First-principles data

Co(acac) adsorbed on Co/Si-terminated CoSi(100), acac: acetylacetonate by rev-vdW-DF2 → d(Co_ads–Si_surf), shortest 2.18 Å, shortest Co_ads–Co_surf distance 2.48 Å, d(C_ads–Co_surf), shortest 2.11 Å, d(O_ads–Si_surf), shortest 1.71 Å, longest C-C bond length in the adsorbate 1.51 Å, adsorbate Co–O bond length 1.85 Å
Sc(MeCp)3 adsorbed on hydroxylated α-Al2O3(0001), with 15.3 bridging OH per nm², molecularly adsorbed at 0.73 per nm² by HSE06-D3//r²SCAN+rVV10 (remark: not checked against measurements; partly dissociated, with a bond stretched by over 18%) → energy of adsorption, negative when adsorption is favorable -1.13 eV
C (space group Fd-3m), Er on C's site, charge -1, no free-carrier scattering, 1e20 defects/cm³ by r²SCAN + T-matrix and Boltzmann transport (remark: this method missed its lab check on dopants that give free carriers) → avg. phonon-defect relaxation rate 1/τ_def (f = 4 THz) 34 ns⁻¹, avg. phonon-defect relaxation rate 1/τ_def (f = 6 THz) 23 ns⁻¹, avg. phonon-defect relaxation rate 1/τ_def (f = 8 THz) 35 ns⁻¹, avg. phonon-defect relaxation rate 1/τ_def (f = 12 THz) 95 ns⁻¹, avg. phonon-defect relaxation rate 1/τ_def (f = 16 THz) 180 ns⁻¹, avg. phonon-defect relaxation rate 1/τ_def (f = 24 THz) 140 ns⁻¹
AlEt3 adsorbed on amorphous InGaZnO4 with 6.9 OH per nm², coverage 0.86 per nm², reacted: split into AlC4H10 (on O) and C2H5 (on Ga), 1 Al-C bond opened by r²SCAN+rVV10 (remark: not checked against measurements; one small patch, and a learned potential made the glass; counts from the monomer, though the vapour can be largely dimers; the surface is metastable, as it has a lower form; other products may be lower) → reactive adsorption energy from the gas (negative if exothermic) -2.80 eV
a regular Ge-Ge bond near the interface of GeO2 on Ge(001), 1.1 Å into the Ge from interface 1, total charge +1, reaction: Ge-H-Ge → Ge-Ge + H on a nearby anion by HISS + transition-state theory with a kT/h prefactor (remark: one path at one site in one model; more than one step, with one saddle converged; not checked against measurements) → log10(k_forward [s⁻¹]), ZPE included, at 125 °C -2.4, log10(k_forward [s⁻¹]), ZPE included, at 400 °C 4.1
Al3Sc (space group Pm-3m, No. 221), substitutional La on the Sc site by PBEsol on r²SCAN geometries (remark: not checked against measurements) → solution energy of La relative to bulk La and bulk Sc 1.17 eV
(001) facet of CuCl2, reaction Cu* + 2 Cl* + en(g) → Cu vacancy + CuCl2(en)(g) (en = ethylenediamine) at a top Cu atom (originally bonded to 4 Cl), in-plane supercell area: 1.67 nm2 by rev-vdW-DF2//r²SCAN+rVV10 (remark: not checked against measurements; a lower magnetic state may exist; its electronic state is in doubt) → ΔE_overall per atom removed 1.23 eV
oxygen vacancy in amorphous indium–gallium–zinc oxide (In:Ga:Zn atomic ratio 1:2:1), 171-atom supercell, sample 1 by HISS + transition-state theory with r²SCAN prefactors (remark: a learned potential made the glass; not checked against measurements) → log10 of the defect diffusivity in cm²/s, charge +2, 100 °C -21.1, log10 of the defect diffusivity in cm²/s, charge +2, 200 °C -16.8, log10 of the defect diffusivity in cm²/s, charge +2, 300 °C -14.1, log10 of the defect diffusivity in cm²/s, charge +2, 400 °C -12.2
12.5 cat.% Y-doped monoclinic (P21/c) HfO2 with charge-compensating vacancies on 3.12% of the oxygen sites and the dopants filling consecutive cation planes perpendicular to the c axis of the polar phase, relaxed lattice, Hf28Y4O62 simulation cell by DFT-HSE06 (remark: not checked against measurements) → smallest of the three pseudocubic lattice parameters 5.163 Å, intermediate pseudocubic lattice constant 5.192 Å, maximum pseudocubic lattice parameter 5.324 Å
β-Si3N4(0001) surface with 6.0 NH2 and 6.0 NH groups per nm², N atom (in F4H2NW; bonded to 2 H and W) of the adsorbed product of the step N-WF5* + NH3 → N-WF4(NH2)* + HF (earlier: WF6 binds at N-H and loses F as HF), coverage 0.67 × 10¹⁴ cm⁻² by r²SCAN on r²SCAN+rVV10 geometries (remark: the product may have lower forms) → ground-state QTAIM charge of N -1.28 e, Bader atomic charge q(N) in the core-hole final state, hole charge counted -1.27 e, increase in the adsorbate's Bader electron population with the core hole (an overestimate of the charge transfer) 0.24
zincblende AlAs (space group F-43m, No. 216), complex of interstitial H and substitutional C on the As site, lowest-energy configuration for each charge state by DFT-r2SCAN (remark: not checked against measurements) → lowest eigenvalue of the elastic dipole tensor in charge state 0 (positive for lattice expansion) -8.9 eV, median of the three elastic dipole tensor eigenvalues for the defect with charge 0 (positive when the crystal tends to expand) -8.9 eV, elastic dipole tensor, max. principal value (q = 0, > 0 for expansion) -1.7 eV
gaseous Hf(NEtMe), name: (ethylmethylamido)hafnium by ωB97X-D3(BJ) → zero point energy (ZPE) 2.996 eV